DFT results

Q: What does PET-OMAD-S (machine-learned potential) give for HgBa2P2 (Cmc21)?
A: The bulk modulus B_0 is 37 GPa.

Task: estimate the SevenNet-0 (machine-learned potential) result for Ni5MnFe2 (Pmmm).
Answer: bulk modulus B_0 143 GPa

Q: What does r2SCAN give for Co8W (I4/mmm)?
A: The bulk modulus B_0 is 170 GPa.

Q: What does PET-OMat-S (machine-learned potential) give for SnCo7 (Fm-3m)?
A: The bulk modulus B_0 is 159 GPa.